Simulation summary

## wurtzite AlN (space group P63mc), Ge on Al's site next to Hf on Al's site, charge -1, spin 1/2, about Cs symmetry, nucleus: Al with 4 N at 1.88 to 1.90 Å, 5.3 Å from the atom with the most spin, mean of 2 alike
r2SCAN on HSE06 geometries results
remark: the isotropic part lacks core polarization
a$_{iso}$(²⁷Al): 10.7 MHz
²⁷Al anisotropic hyperfine constant b (A∥ = a + 2b): 0.78 MHz

## bare (001) face of AlAs with the β-type centered (4×4) reconstruction, neutral In atom on Al's site, in-plane supercell area 1.28 nm²
r2SCAN+rVV10 results
remark: this method missed its lab check
layer-9-to-layer-3 segregation energy, counting atomic layers (negative means favourable): -0.22 eV
ΔE$_{seg}$, 9th → 5th atomic layer (< 0 if favourable): -0.05 eV
segregation energy, atomic layer 9 → atomic layer 7 (negative values favor segregation): -0.05 eV

## AlSb (F-43m) with C on 6.25% of the Al sites (1.1×10²¹ cm⁻³), periodic array of neutral dopants, at the undoped r2SCAN+rVV10 lattice, no spin-orbit coupling
r²SCAN results
remark: not checked against measurements; one dopant per cell can't show mixed charge states
number of free carriers each dopant contributes to the host bands: 0.00

## monoclinic (P21/c) ZrO2 with uncompensated vacancies on 1.56% of the O sites, clamped to the polar phase's (111) plane at +2% biaxial strain, in its own lowest orientation, Zr32O63 cell
HSE06 on r2SCAN+rVV10 geometries results
remark: not checked against measurements
highest occupied level relative to that of the polar Pca2_1 film, aligned at the anions: -0.15 eV
CBM position referenced to the CBM of the polar Pca21 film, using anion alignment: 0.01 eV

## reaction of adsorbed cyclo[C(CH$_{2}$CH$_{3}$)(O)CHCCHCH] with adsorbed O to adsorbed cyclo[C(CH$_{2}$CH$_{3}$)(O)CHCCCH] and OH on Ir(100)
harmonic transition-state theory on optB88-vdW//rev-vdW-DF2 results
remark: the same calculation in rev-vdW-DF2 missed its lab check on barriers
log10 of the site-normalized forward rate constant in s⁻¹ at unit coverages, 200 °C: 1.0
log10 of the site-normalized forward rate constant in s⁻¹ at unit coverages, 300 °C: 3.1
log10 of the site-normalized forward rate constant in s⁻¹ at unit coverages, 400 °C: 4.6
base-10 logarithm of the per-site reverse rate constant in s⁻¹ at 300 °C and unit coverages: 2.4

## low-density amorphous InGaZnO$_{4}$ (5.53 g/cm³), O atom (neighbours Ga at 1.76 Å (which has 4 O), Ga at 1.79 Å (4 O)), quenched structure 5, no defects, broadening of 1 eV, energy axis shifted so the ZnO peak matches experiment
LAK with a full core hole on r2SCAN geometries results
remark: not checked against measurements; a learned potential made the glass
maximum cross-section σ$_{max}$ of the 1st of 2 O K-edge absorption peaks: 1.07 Mb
O K-edge XANES peak height (absolute cross section, 2nd of 2 peaks): 0.39 Mb

## 4H-carborundum, point defect $\mathrm{Ru_{i}}$, net magnetization 1 μB (q = +1), 0 μB (q = 0), metastable geometry for q = +1
r2SCAN + one-dimensional multiphonon theory with HSE06 coupling results
remark: one charge is never the lowest (negative U); other routes probably dominate; such values missed their lab check badly, and real capture can be far faster
direct non-radiative multiphonon capture cross-section for electrons at 300 K, defect initially in charge state +1: 1.4e-18 cm²

## gaseous isopropanol (iPrOH), O atom (bonded to H and C), one molecule in free space
all-electron r2SCAN ΔSCF on r2SCAN+rVV10 geometries results
O 1s core-level shift with respect to O bound to 2 H atoms in gaseous H$_{2}$O: -1.38 eV

## substitutional Mg on the Mo site in freestanding 2H-MoSe$_{2}$ monolayer
HSE06 results
remark: such sites, shapes and spins missed their lab check
Bader charge on Mg (q = -1): 1.66 e
d$_{NN}$(Mg–Se), q = -2: 2.62 Å
Bader charge on Mg (q = -2): 1.66 e

## SiH$_{3}$Cl on Ni/Si-terminated NiSi(111) with preadsorbed Cp (1.9 nm⁻²), slab cell with a surface area of 1.54 nm²
r2SCAN+rVV10//rev-vdW-DF2 results
remark: the same calculation in rev-vdW-DF2 missed its lab check on clean surfaces; an adsorbed state may be short-lived; the clean surface's cell may differ in width; it binds differently on the clean surface
change in E$_{ads}$ with respect to the pristine surface (positive = less strongly bound): -0.27 eV

## reaction MoCp2Cl2* → Mo(cyclo[CCHCHCHCH])CpCl2* + H* on Mo(110) precovered with 5.7 CH3 per nm², slab cell with a surface area of 1.75 nm²
r2SCAN+rVV10//rev-vdW-DF2 results
remark: the same calculation in rev-vdW-DF2 missed its lab check on clean surfaces' barriers; an adsorbed state may be short-lived
E$_{TS}$ − E$_{IS}$, with the adsorbed reactant as initial state: 0.29 eV

## the gas-phase oxidative addition Rh(Me-amd)(CO)2 + CH4 → RhH(Me-amd)(CH3)(CO)2, Me-amd: N,N'-dimethylacetamidinate
ωB97X-D3(BJ) results
reaction entropy ΔS$_{r}$ (298 K, 1 bar): -133.4 J/(mol K)
change in zero-point energy on reaction: 1.6 kJ mol⁻¹

## fluorine-terminated (101) surface of α-cristobalite SiO$_{2}$ with 4.9 F atoms/nm², C atom (in C9H17N2Zr; bonded to H, 2 C and Zr; one of 5 alike) of reacted ZrCp(NMe2)3 (split into C9H17FN2Zr (with F from the slab, with no bond to the surface) and C2H6N (on Si)), adsorbate coverage of 0.61 per nm²
PBEsol ΔSCF on r2SCAN+rVV10 geometries results
remark: its lab check passed, but had no case like this; other products may be lower
BE(C 1s) relative to E$_{vac}$ of the surface prior to adsorption (single-line experimental calibration): 290.30 eV

## bare monoclinic HfO2(001), F atom (bonded to C; F-C 1.32 Å; one of 2 alike) of intact adsorbed hexafluoroacetylacetone (enol), coverage 0.95 per nm²
HSE06 ΔSCF on r2SCAN+rVV10 geometries results
remark: its lab check passed, but had no case like this; the surface is metastable, as it has a lower form; at best metastable, as a reacted form is lower; a bond of the surface opens
BE(F 1s) relative to E$_{vac}$ of the surface prior to adsorption (single-line experimental calibration): 694.32 eV

## a-GaZnO (Ga:Zn = 1:2), Zn atom (bonded to 4 O; 3.71 Å from the defect) at an O vacancy with one H 4.0 Å away (charge -1; as H on metal; the missing O was bonded to 1 Ga and 2 Zn; the metals nearest to the vacant site are Zn at 1.4 Å, Zn at 1.7 Å, Ga at 2.1 Å, Ga at 3.1 Å and Zn at 3.2 Å)
HSE06 on r2SCAN geometries results
remark: such values missed their lab check; a learned potential made the glass; metals trap two of the electrons, and in HSE06 such forms are almost never as stable as charge +1
⁶⁷Zn C_Q: 44.6 MHz

## Hf(CpH)(NH2) adsorbed on Hf/N-terminated HfN(100)
optB88-vdW//rev-vdW-DF2 results
remark: the same calculation in rev-vdW-DF2 missed its lab check
formation energy relative to Hf(s), CH$_{4}$(g), NH$_{3}$(g) and H$_{2}$(g): 3.06 eV

## monoclinic zirconium(IV) oxide (space group #14), point defect $\mathrm{Os_{Zr}}$, charge -3, spin 1/2, about C1 symmetry, nucleus: Zr with 7 O at 2.06 to 2.22 Å, 3.55 Å from the atom with the most spin
DD-PBE0 on HSE06 geometries results
remark: hardly checked against measurements for such a metal; this charge is never the stable one; the isotropic part lacks core polarization
Zr-91 spin-dipolar hyperfine constant A$_{dip}$ (A∥ = A$_{iso}$ + 2A_dip): -0.86 MHz

## zinc-blende AlAs (space group F-43m), O on As's site next to O on As's site, charge +2, atom: As with 4 Al at 2.45 to 2.58 Å, 3.8 Å from the defect
PBEsol ΔSCF on r2SCAN geometries results
remark: such values missed their lab check; one k-point can split like atoms by about 0.3 eV
As 3d BE shift vs. pristine crystal: 0.61 eV

## a-GaZnO (Ga:Zn = 1:1), Ga atom (with a share of the trapped electrons; neighbours O at 1.85, 1.88 and 2.09 Å; nearest metal Ga at 2.52 Å; 1.67 Å from the defect) at an O vacancy holding one H (charge -1; as H on metal; the missing O was bonded to 2 Ga and 1 Zn; nearest metals Ga at 1.2 Å, Ga at 1.7 Å, Zn at 2.7 Å, Ga at 3.5 Å and Zn at 3.6 Å)
LAK ΔSCF on r2SCAN geometries results
remark: not checked against measurements; a learned potential made the glass; metals trap two of the electrons; without the cell's charged background, about 0.2 eV higher per unit of positive charge
Ga 2p core-level binding energy shift relative to the Ga average in the defect-free film: 0.06 eV

## aluminium antimonide (AlSb) (space group #216), S_Sb at the Al core of the 30° Shockley partial dislocation, Burgers vector 1/6⟨112⟩, line along ⟨110⟩, glide plane (111), core structure: glide set, with its core atoms paired along the line, one defect per 17.5 Å of line
r²SCAN results
remark: this method missed its lab check in Si; includes the potential of a charged line, which depends on the cell
E$_{b}$ to the dislocation (q = +1, E$_{b}$ > 0 attractive): 0.60 eV

## reaction W((CH3)3CN)2(N(CH3)2)2(g) → W(s) + 2 CH3C(CH2)CH3(g) + 4 HCN(g) + 5 H2(g)
optB88-vdW//rev-vdW-DF2 results
remark: this method missed its lab check, putting depositions too far uphill
ZPE-uncorrected reaction energy (electronic energies only): 9.24 eV
reaction free energy at 200 °C with each gas at 1 bar: 0.88 eV
reaction free energy at 300 °C with each gas at 1 bar: -0.55 eV
reaction free energy at 400 °C with each gas at 1 bar: -1.99 eV

## Si–C bond breaking by HF molecules in aqueous solution for SiF$_{3}$–CH$_{2}$Cl, a cluster model of an unexposed or plasma-treated low-k dielectric film, 3 additional explicit water molecules, 1 M etchant, associative mechanism
r2SCAN-D4/SMD//B3LYP-D4 results
remark: this method missed its lab check; the change with temperature is unreliable
lg(k/s⁻¹) per bond from Eyring theory at 80 °C and c(etchant) = 1 mol/L: -5.3

## bare Ag(111), ordered monolayer of the phosphonic acid C6H2F5O3P (R-PO(OH)2 → RPO3H* + ½ H2, R = pentafluorophenyl), 3.97 molecules per nm², 2 per cell
BEEF-vdW on rev-vdW-DF2 geometries results
remark: this kind of calculation missed its lab check; such changes were mostly too negative
overlayer-induced change in work function ΔW: 1.09 eV

## CoSi2 (space group Fm-3m), randomly placed Ag atoms on Co sites, 12.1 per 100 lattice sites, or 36% of the Co sites
PBEsol results
typical Ag–Ag nearest-neighbor distance: 3.77 Å
typical d$_{NN}$(Ag→Co): 3.85 Å
typical d$_{NN}$(Ag→Si): 2.49 Å
typical Co–Co nearest-neighbor distance: 3.78 Å
typical d$_{NN}$(Co→Si): 2.28 Å
typical Si–Si nearest-neighbor distance: 2.55 Å